Computed values

Rb2YbCl4 (rubidium ytterbium chloride) in I4/mmm, tetragonal
functional: DFT (PBEsol)
volume: 32.5 Å³ per atom